compound; symmetry; system; method; surface energy [J/m^2]
CaLaMg; P4/nmm; (001) surface, ending in Ca over Mg; DFT-r2SCAN; 0.49
LiYbCu₂P₂(01-11) surface; P-3m1; outermost layer half a plane of Li, subsurface Cu; DFT-r2SCAN; 0.89
VWO₄(110) surface; Cmmm; outermost layer half a plane of V, subsurface O; DFT-r2SCAN; 1.64
Hf₂Ni₃Si₄(101) surface; Cmce; outermost layer Hf, subsurface Si; DFT-r2SCAN; 1.80